Computed values

## melt-quenched amorphous InGaZnO₄ (quench rate 270 K/ps), O atom (bonded to 1 In, 1 Ga and 1 Zn at 1.79 to 2.07 Å), melt-quench model no. 1, without defects
LAK on r²SCAN geometries results
remark: such values missed their lab check; a learned potential made the glass
NQCC C_Q for ¹⁷O: 4.59 MHz

## polar orthorhombic (Pca21) HfO2 with Y on 6.25% of the cation sites and compensating vacancies on 1.56% of the O sites, (001) film at -3% biaxial strain, one quasi-random Hf30Y2O63 cell
r²SCAN+rVV10 results
remark: not checked against measurements
calculated energy band gap (counting any defect levels): 3.8 eV

## wurtzite gallium(III) nitride, point defect Bi_Ga, charge state 0, orientational average
r²SCAN + T-matrix and Boltzmann transport results
remark: this method missed its lab check
κL at room temperature with 1 × 10¹⁷ defects/cm³: 238 W/m-K
κL at room temperature with 1 × 10¹⁸ defects/cm³: 222 W/m-K
lattice thermal conductivity κl (300 K, 1e19 defects/cm³): 171 W/m-K
lattice heat conductivity for 1 × 10²⁰ defects per cubic centimetre at room temperature: 79.6 W/m-K

## amorphous In-Ga-Zn oxide (In:Ga:Zn = 1:3:6), O atom (bonded to 1 In, 1 Ga and 1 Zn; 3.11 Å from the defect) at an O vacancy holding one H (charge +1; as H on metal; the missing O was bonded to 2 In, 1 Ga and 1 Zn; nearest metals In at 1.8 Å, Zn at 2.2 Å, Ga at 2.2 Å, In at 2.5 Å and Zn at 3.4 Å)
r2SCAN meta-GGA results
remark: not checked against measurements; a learned potential made the glass; includes a lasting rearrangement of the glass; without the cell's charged background, about 0.2 eV higher per unit of positive charge; with the core hole its sign may differ
ΔEB(O 1s, initial state) with respect to the pristine-film O average: -0.65 eV
O 1s binding energy shift without final-state effects, relative to the same atom in the absence of the defect: 0.04 eV

## a-In-Zn-O (cation ratio In:Zn = 2:1), H atom (of a hydroxyl; nearest O at 0.984 and 1.92 Å; its O has In at 2.16 Å (which has 6 O), In at 2.30 Å (6 O)) at interstitial H (charge -1; as a hydroxyl; nearest metals Zn at 2.2 Å, In at 2.6 Å, Zn at 2.9 Å, In at 3.1 Å and In at 3.1 Å)
HSE06 on r²SCAN geometries results
remark: such values missed their lab check, which had only other elements; a learned potential made the glass; the structure isn't a minimum in HSE06; it may ionize in a larger cell; metals trap two of the electrons, and in HSE06 such forms are almost never as stable as charge +1; includes a lasting rearrangement of the glass
²H quadrupolar coupling constant (C_Q): 0.238 MHz
electric-field-gradient (EFG) asymmetry η: 0.08

## gaseous Mg(OAc)2, name: bis(acetato)magnesium
binary-encounter-Bethe (BEB) theory on Hartree-Fock orbitals with an ωB97M-V threshold results
remark: not checked against measurements
Maxwellian electron-impact ionization rate coefficient at Te = 2 eV: 1.2e-16 m³/s
Maxwellian electron-impact ionization rate coefficient at Te = 3 eV: 1.4e-15 m³/s
Maxwellian electron-impact ionization rate coefficient at Te = 5 eV: 1.2e-14 m³/s
Maxwellian electron-impact ionization rate coefficient at Te = 10 eV: 8e-14 m³/s

## amorphous SiO₂ slab bearing 4.1 OH per square nanometer of surface, band of the bend of OH bonded to Si (mixed with the Si-O stretch of OH bonded to Si; motion of the slab's own bonds; the lower in wavenumber of 2 such; one mode per cell) at the reacting site before the step O-H* + Si(nPr)Cl3 → O-Si(nPr)Cl2* + HCl, slab model with a cell area of 1.5 nm²
DFT (PBEsol) results
remark: not checked against measurements; one small patch, and a learned potential made the glass; less sure, as it couples to atoms that were held
IR band intensity per simulation cell (electric field along the surface normal): 21 km/mol

## adsorbed H₂S on hydroxylated bixbyite-type In₂O₃(111), 3.4 bridging OH/nm², coverage 0.56 per nm², reacted: split into SH (on In) and H (on O), 1 S-H bond opened
RPBE-D3//r²SCAN+rVV10 results
remark: not checked against measurements; other products may be lower
reactive adsorption energy relative to the gas-phase molecule (negative = exothermic): -1.21 eV

## H₃PO₄-mediated Si–O cleavage in the Si(OH)₃-OAs(OH)₂ model of arsenic-doped oxide in aqueous solution, 3 extra explicit H2O, [etchant] = 1 M, associative pathway
ωB97M-V/C-PCM//B3LYP-D4 results
remark: this method missed its lab check; in ωB97M-V/SMD it lies below a neighboring minimum, so is no barrier from that side
free energy of the hydrogen-transfer transition state TS2 with respect to the isolated reactants at 25 °C: 47.9 kJ mol⁻¹

## polar orthorhombic HfO₂ (space group 29) with cation-site Sc at 18.8% and compensating O vacancies on 4.69% of the O sublattice, zero stress, single Hf₂₆Sc₆O₆₁ SQS, single domain, axis 1 ∥ long axis, axis 3 ∥ P (fluorite reference)
HSE06 hybrid DFT results
remark: not checked against measurements; the polar phase is strongly distorted; a more distorted form of the stress-free polar phase is lower
31 component of the piezoelectric stress tensor e: 0.04 C/m2
32 component of the piezoelectric stress tensor e: -0.86 C/m2
15 component of the piezoelectric stress tensor e: 0.01 C/m2
24 component of the piezoelectric stress tensor e: 0.75 C/m2

## added Ta atom in a-Ti₄₇N₃₃O₂₀, inserted into the largest voids, then relaxed, average over sites
PBEsol on r²SCAN geometries results
remark: not checked against measurements; a learned potential made the glass
insertion energy relative to bulk Ta: 0.23 eV

## gaseous CH2FCHF, name: 1,2-difluoroethyl radical
ωB97M-V//ωB97X-D3(BJ) results
F 2p component of the MO hosting the attached electron after dissociation of the anion: 86 %
C 2p component of the MO hosting the attached electron after dissociation of the anion: 10 %
root-mean-square radius of the orbital occupied by the excess electron in the dissociated anion: 1.3 Å

## monoclinic HfO2 [P21/c], C on O's site next to a vacancy of O, charge 0, on the O site with 3 Hf at 2.04 to 2.14 Å and the O site with 4 Hf at 2.14 to 2.25 Å, atom: Hf with 5 O at 2.05 to 2.30 Å and 1 C at 2.08 Å, 2.1 Å from the defect
r2SCAN meta-GGA results
net Bader charge on Hf in the ground state: 2.44 e
change in Hf Bader charge relative to the perfect crystal: -0.21 e

## single Al adatom on suspended graphene with one C vacancy, biaxially stretched by 4%
RPBE on r²SCAN+rVV10 geometries results
remark: not checked against measurements; leaving the opening costs more
through-plane migration barrier across the sheet from the landing site: 0.13 eV

## 4H-silicon carbide [No. 186], point defect Cᵢ, 4H phase, 0 charge state, spin-1 state, near-Cs symmetry
r²SCAN on HSE06 geometries results
total net spin on carbon atoms: 1.62 electrons
total net spin on silicon atoms: 0.38 electrons

## a-In-Ga-O (cation ratio In:Ga = 2:1), O atom (bonded to 3 In and 1 Ga; 2.58 Å from the defect) at an O vacancy holding two H (charge 0; as two H on metals; the missing O was bonded to 3 In and 1 Ga; nearest metals Ga at 1.9 Å, In at 2.2 Å, In at 2.3 Å, In at 2.5 Å and In at 3.4 Å)
LAK on r²SCAN geometries results
remark: such values missed their lab check; a learned potential made the glass
NQCC C_Q for ¹⁷O: -2.83 MHz

## adsorbate-free Si(001)-(2x1), band of the bend of SiH bonded to C and two Si (the lower in wavenumber of 2 such; one mode per cell) at the reacting site after the step SiH4(g) → SiH3* + H* (at the two atoms of one dimer (bare Si and bare C)), slab model with a cell area of 2.4 nm²
DFT (PBEsol) results
remark: not checked against measurements; the product may have lower forms; rough, from few k-points
infrared intensity per cell, sum of the two in-plane polarizations: 290 km/mol

## ruthenium aluminide [No. 221], free-standing (100) slab, 0.75 nm thick,, 5 atomic layers, Al-terminated on both sides, ordered H adlayer of 5.6 atoms/nm² on the top surface, T = 300 K, transport along [010]
r2SCAN meta-GGA results
remark: not checked against measurements
ballistic Landauer conductance per unit width at μ − EF = -0.2 eV: 6.71 G₀/nm
ballistic Landauer conductance per unit width at μ − EF = -0.1 eV: 5.59 G₀/nm
ballistic Landauer conductance per unit width at μ − EF = +0.1 eV: 4.36 G₀/nm
ballistic Landauer conductance per unit width at μ − EF = +0.2 eV: 4.19 G₀/nm

## SiH₃(NiPr₂) on the bare platinum (111) surface, coverage 0.94 per nm², reacted: split into SiC6H14N (on Pt) and 3 × H (on Pt), 3 Si-H bonds opened
r²SCAN+rVV10 results
remark: this method missed its lab check; other products may be lower
reactive adsorption energy relative to the gas-phase molecule (negative = exothermic): -4.99 eV

## pair of neutral Li and In atoms in vacuum, lowest state identified, spin-unrestricted SCF
scalar-relativistic r²SCAN results
mean-square total spin ⟨S²⟩ at a distance of 0.35 Å: 2.02
mean-square total spin ⟨S²⟩ at a distance of 0.4 Å: 2.02
mean-square total spin ⟨S²⟩ at a distance of 0.45 Å: 2.01
mean-square total spin ⟨S²⟩ at a distance of 0.5 Å: 2.01
mean-square total spin ⟨S²⟩ at a distance of 0.6 Å: 2.01
mean-square total spin ⟨S²⟩ at a distance of 0.7 Å: 2.01

## amorphous multicomponent oxide with In, Ga and Zn cations in a mole ratio of 1:2:1, In atom (bonded to 6 O; 3.89 Å from the defect) at interstitial H (charge -1; as a hydroxyl; nearest metals Zn at 2.3 Å, Zn at 2.4 Å, Ga at 2.5 Å, In at 2.7 Å and In at 3.0 Å)
HSE06 on r²SCAN geometries results
remark: such values missed their lab check, which had only other elements; a learned potential made the glass; metals trap two of the electrons, and in HSE06 such forms are almost never as stable as charge +1; the sign means little, as η is near 1
¹¹⁵In C_Q: -235 MHz

## Pca2₁ ZrO₂ with 6.25% Ce on the cation sites, in-plane lattice fixed to the polar phase's (111) plane at -1% biaxial strain, most stable orientation of this phase, one Zr₃₀Ce₂O₆₄ special quasirandom structure
r²SCAN+rVV10 results
volume per cation site: 34.02 Å^3
average biaxial film stress σf (compressive negative): -3.6 GPa

## polar orthorhombic HfO₂ (space group Pca2_1) with 6.25% of the cations replaced by Sc and 3.12% by W, zero stress, one Hf₂₉Sc₂WO₆₄ special quasirandom structure (SQS)
DFT (PBEsol) results
remark: not checked against measurements
a-axis lattice parameter: 5.225 Å
cell parameter b: 5.008 Å
c-axis lattice constant: 5.037 Å

## elementary step Co(CO)(NO)* → Co(CO)* + NO* on CoAl(110) with mixed Al/Co termination
r²SCAN+rVV10//rev-vdW-DF2 results
remark: the same calculation in rev-vdW-DF2 missed its lab check; the energy of spin polarization is rev-vdW-DF2's; the saddle has no imaginary mode on a rigid slab; may be too high, as its change with spin is borrowed; the slab's lower magnetic state isn't used
reaction barrier measured from the adsorbed reactant: 0.63 eV